First-principles data

1. HfSe, (11-20) film, about 9 Å thick: DFT-PBEsol electronic DOS in a window of about ±0.2 eV centered on the Fermi energy 0.634 states/eV per atom
2. (110) ScPdZnAl surface in F4̄3m, No. 216, 11.3 Å film: DFT-PBEsol electronic DOS in a window of about ±0.2 eV centered on the Fermi energy 0.531 states/eV per atom